Computed values

Q: What does PBEsol give for Hf₂ZrTiO₈ (P4̄2m) ((001) biaxial strain, ε∥ = +1%, ε⊥ = 0) (remark: doubtful)?
A: The mean electron effective mass is 2.62 m_e.

Q: What does r²SCAN give for RuCo5Cu2 (Immm)?
A: The longest distance from Ru to its first shell of neighbours is 2.555 Å.

Q: What does GFN1-xTB (tight binding) give for B₆NP₄As (P3m1) (remark: without LO-TO splitting)?
A: The highest zone-center phonon frequency is 902 cm-1.

Q: What does SCAN give for CsGeBi (P6₃mc)?
A: The formation energy is -0.22 eV/atom.

As measured, MnSe2 (Pa-3) has a formation enthalpy of -180.5 kJ/mol (298 K).
Task: estimate the r²SCAN result for manganese diselenide (Cmmm) (remark: doubtful: it includes the strain energy of another functional's geometry).
Answer: formation energy -0.39 eV/atom

Task: estimate the LAK result for Au₃AsSe₃ (R3c).
Answer: calculated smallest direct gap 1.747 eV

Task: estimate the r²SCAN result for Li2ZnSiS4 (I-4).
Answer: volume 19.4 Å³/atom

Task: estimate the PBEsol result for CaPdNi (Imma) (remark: without LO-TO splitting).
Answer: highest zone-center phonon frequency 257 cm-1

Q: What does SevenNet-l3i5 (machine-learned potential) give for strontium tin oxide (Imma) ((100) biaxial strain, ε∥ = +2%, ε⊥ = 0)?
A: The energy relative to the unstrained cell is 11.51 meV/atom and the mean in-plane stress, positive in tension is 6.391 GPa.

Q: What does r²SCAN give for Zr₂RuGe₂ (P4/mbm) (+1% [110] uniaxial strain, lateral dimensions fixed)?
A: The density of states within about 0.2 eV of the Fermi level is 0.317 states/eV per atom, the energy relative to the unstrained cell is 1.697 meV/atom and the uniaxial stress, positive in tension is 3.062 GPa.

Task: estimate the r²SCAN result for In4GaP3As2 (Imm2) (+1% biaxial strain in the (001) plane).
Answer: volume 25.8 Å³/atom

Q: What does HLE17 give for PbBeZn2Se4 (P3m1)?
A: The hole mass (harmonic mean over directions) is 0.553 m_e.

Q: What does rVV10 give for Co₃PdSe₄S₄ (C2/m)?
A: The density of states within about 0.4 eV of the Fermi level is 0.709 states/eV per atom.

Q: What does vdW-DF2 give for Mg₃Y₂Co₂ (C2/m)?
A: The volume is 21.3 Å³/atom.

Task: estimate the PBEsol result for InGa2Al3As6 (P3m1) (-1.6% uniaxial strain along [11-20]).
Answer: mean electron effective mass 0.06 m_e

Task: estimate the PBEsol result for FeCo (Pnma).
Answer: formation energy 0.09 eV/atom